Calculated properties

Within LDA, CaMnNiP2 (I-4m2, no. 119) is found to have a mean atomic volume of 13.6 Å³ per atom.